Computed values

SrMgO4 [C2]
functional: HSE06
calculated direct gap Eg,dir: 5.373 eV
hole effective mass (harmonic mean over directions): 1.847 m_e
median energy of optical excitations: 12.43 eV